Simulation summary

M06-SX predicts that trigonal Ti2Ni3Si4 (space group P-3m1, no. 164) has an average DOS within approximately ±0.2 eV of the Fermi level of 0.256 states/eV per atom.
DFT-LDA gives GeSi5C6 (space group P-4m2) a theoretical smallest valence-to-conduction band gap at the same k-point of 1.340 eV.
SOGGA predicts that hexagonal YCo3Ni2 (space group P6/mmm, no. 191) (spins parallel) has a volume per atom of 13.0 A^3/atom.
HSE predicts that orthorhombic Li2HgGeS2Se2 (space group Fmm2, no. 42) (+2% biaxial strain in the (001) plane, other dimensions held) (remark: doubtful) has a directionally averaged hole effective mass (harmonic mean) of 0.623 mₑ.